triclinic HgTiCl3 [P-1] by r²SCAN+U+rVV10 => magnetic moment 0.00 μB/atom
orthorhombic Sr2MnSb2 [Pnma] by r²SCAN+rVV10 => magnetic moment 0.00 μB/atom
rhombohedral RbBa2Os3O12 [R-3m] by r2SCAN => magnetic moment 0.06 μB/atom
orthorhombic Mn2CuZn12 [Pmmm] by r2SCAN => magnetic moment 0.00 μB/atom
orthorhombic Fe13Si3 [Amm2] by r2SCAN => magnetic moment 2.01 μB/atom
trigonal Sc3Co8In [P3m1] by r2SCAN => magnetic moment 0.93 μB/atom
Mn3Pd3Pt2 [Cmmm] by r2SCAN => magnetic moment 0.53 μB/atom
tetragonal Ti6MoCu [I4/mmm] by r2SCAN => magnetic moment 0.00 μB/atom
tetragonal Mo2Fe5AlB2 [P4/mbm] by r2SCAN => magnetic moment 0.00 μB/atom
V5MoFe4 [P4/mmm] by r2SCAN => magnetic moment 0.30 μB/atom
monoclinic TlAgFe2Br8 [C2/m] by r²SCAN+U+rVV10 => magnetic moment 0.00 μB/atom
orthorhombic La7Y3 [Immm] by r2SCAN => magnetic moment 0.00 μB/atom
orthorhombic HfCrCo [Amm2] by r2SCAN => magnetic moment 0.70 μB/atom
rhombohedral Ni3Pd3Pt [R-3] by r2SCAN => magnetic moment 0.57 μB/atom
cubic KPuO3 [Pm-3m] by r²SCAN+U => magnetic moment 0.00 μB/atom
Li2MnUSe4 [P2/m] by r2SCAN => magnetic moment 0.88 μB/atom
orthorhombic Sc5CoIn2 [Pbam] by r2SCAN => magnetic moment 0.00 μB/atom
Sc3CoIr2Sn3 [P-62m] by r2SCAN => magnetic moment 0.00 μB/atom
monoclinic Ti2W [P21/m] by r2SCAN => magnetic moment 0.16 μB/atom
trigonal BaBiTeO6 [P312] by r2SCAN => magnetic moment 0.10 μB/atom
orthorhombic K3PtO2 [Pnnm] by r2SCAN => magnetic moment 0.00 μB/atom
rhombohedral Sc4Co2PdZn [R-3m] by r2SCAN => magnetic moment 0.00 μB/atom
orthorhombic vanadium dioxide [Imm2] by r²SCAN+U => magnetic moment 0.00 μB/atom
tetragonal Ti4CuGe3 [I4/mcm] by r2SCAN => magnetic moment 0.23 μB/atom